tetragonal CuMgSi (P4/nmm); DFT-r2SCAN; E<sub>form</sub>: -0.16 eV atom⁻¹